DFT results

With DFT (r2SCAN), we obtain for Co1 Ge3 La1 (I4mm, No. 107) a density ρ of 7.43 g/cm³, an energy above the lowest-energy combination of other phases of -52 meV per atom, a cohesive energy of the solid of 4.63 eV atom⁻¹ and a DOS(EF) of 0.35 per eV per atom.
With r2SCAN+rVV10, we obtain for Al2 Ba3 Si2 (Immm, No. 71) a density ρ of 3.97 g/cm³, an energy above the lowest-energy combination of other phases of -13 meV per atom, a cohesive energy of the solid of 3.87 eV atom⁻¹ and a DOS(EF) of 0.40 per eV per atom.
Calculations on SrBeF4 (I41/amd) with DFT (r2SCAN) yield a density ρ of 3.48 g/cm³, an energy above the lowest-energy combination of other phases of 28 meV per atom and a cohesive energy of the solid of 5.42 eV atom⁻¹.
Calculations on Bi1 O2 Rb1 (C2/c, No. 15) with DFT (r2SCAN) yield a density ρ of 6.33 g/cm³ and a cohesive energy of the solid of 3.62 eV atom⁻¹.
Calculations on LaAlI (R-3m) with DFT (r2SCAN) yield a density ρ of 4.65 g/cm³, an energy above the lowest-energy combination of other phases of -28 meV per atom, a cohesive energy of the solid of 4.08 eV atom⁻¹ and a DOS(EF) of 0.39 per eV per atom.
With DFT (PBE), we obtain for NaBaH3 (R-3c) a density ρ of 3.37 g/cm³, an energy above the lowest-energy combination of other phases of 28 meV per atom and a cohesive energy of the solid of 2.31 eV atom⁻¹.
With DFT (r2SCAN), we obtain for Pa2 Sb1 (I4/mmm, No. 139) a density ρ of 12.12 g/cm³, an energy above the lowest-energy combination of other phases of 76 meV per atom, a cohesive energy of the solid of 5.50 eV atom⁻¹ and a DOS(EF) of 1.31 per eV per atom.
Calculations on Cl2 In1 O2 Tl1 (P2/c, No. 13) with r2SCAN+rVV10 yield a density ρ of 5.82 g/cm³, an energy above the lowest-energy combination of other phases of 31 meV per atom and a cohesive energy of the solid of 3.52 eV atom⁻¹.